Compound  Case  Method  Remark  E_T,vert(+1→0) − E_V(GaN) [eV]  Ionic relaxation energy in charge state 0 after a vertical transition from charge state +1 [eV]  Mass-weighted displacement ΔQ between charge states +1 and 0 [amu^½ Å]
interstitial O at the interfaces of SiO2 on both polar surfaces of GaN  0.8 Å into the amorphous SiO2 from interface 1, the Ga face, (0001), of GaN against SiO2, bonded to 2 Ga + 1 Si at charge +1, bonded to 1 Ga + 1 Si at charge -2  HSE  one site in one model; the defect moves or rebonds away from this site; this method missed its lab check  1.70  1.26  2.5